First-principles data

HfSiC2(11-20) surface (space group P3m1, No. 156) (8.2-Å-thick slab) was studied in DFT-PBEsol, where its electron affinity equals 3.23 eV.
Within DFT-PBEsol, TiIn3O6 (titanium indium oxide) (space group R3, No. 146) is found to have a largest spin moment on one atom of 0.241 μB and an energy of mixing from In2O3 and Ti2O3 in the R-3c structure of 44.76 meV/atom.
The (110) face of NiSn intermetallic (space group Pnma, No. 62) (9.6-Å-thick slab) was studied in r2SCAN+rVV10, where its density of states within about 0.2 eV of the Fermi level equals 0.523 states/eV per atom.
The (10-10) face of NiAgCu2 intermetallic (space group P-3m1, No. 164) (4.6-Å-thick slab) was studied in EAM (force field), where its surface energy equals 1.29 J/m².
Within DFT-PBEsol, the (11-20) face of CaCuP (calcium copper phosphide) (space group P63/mmc, No. 194) (4.0-Å-thick slab) is found to have an electron affinity of 2.90 eV.
Within DFT (LDA), a neutral Ti vacancy (14-fold site) in Ti4NbReIr2 (space group R-3m) (32-atom cell, from the pure elements) is found to have a formation energy of 1.49 eV.
Within WC, CdSnTe3 (cadmium tin telluride) (space group R3m, No. 160) is found to have a density of states within about 0.4 eV of the Fermi level of 0.577 states/eV per atom.
A thin film exposing the (101) face of GeO2 (with a thickness of about 7 Å) was studied in DFT-PBEsol, where its ionization potential equals 7.53 eV.
Within WC, BaCa2As2 (barium calcium arsenide) (space group Cmc21, No. 36) (remark: doubtful: it includes the strain energy of another functional's geometry) is found to have a formation energy of -1.27 eV per atom.
AlCu intermetallic (space group R-3m, No. 166) was studied in DFT-PBE, where its density of states within about 0.2 eV of the Fermi level equals 0.310 states/eV per atom and its mean Fermi velocity equals 9.517 10⁵ m/s.
Zn substituting for Au (site 2 of 2) in KAuCl4 (space group P21/c) (1 in 4) was studied in DFT-PBE, where its calculated widest gap near the Fermi level equals 2.445 eV and its calculated gap between filled and empty levels equals 0.159 eV.
ZrBr4 (zirconium bromide) (space group P2/c, No. 13) was studied in r2SCAN+D3(BJ), where its formation energy equals -1.82 eV per atom. In the lab, ZrBr4 (cubic, Pa-3) shows a formation enthalpy of -760.7 kJ/mol (298 K).